monoclinic NiAl2B6 (space group C2/m, monoclinic) was studied in DFT-PBEsol, where its average Ni-site bond length (12 nearest neighbors) equals 2.342 angstrom.